Simulation summary

When Al_Fe (site 3 of 3) in tetragonal MnFe2Pt2Ni in P4/mmm, #123 (substituted fraction x = 1/16) is calculated with r²SCAN (remark: not the ground state), the unit cell dimension a is 3.911 Å, the length of lattice vector c is 10.58 Å, the ⟨d_NN⟩ (dopant site, 12-fold coordination) is 2.722 Å and the atomic volume change ΔΩ/Ω_0 is 0.202 %.
When hexagonal Nb2IrCo3 in P63/mmc, #194 is calculated with r²SCAN, the unit cell dimension a is 4.770 Å, the length of lattice vector c is 8.073 Å, the calculated density is 11.58 g/cm3, the average distance from each atom to its closest neighbor is 2.497 Å and the minimum atomic pair distance r_min is 2.328 Å.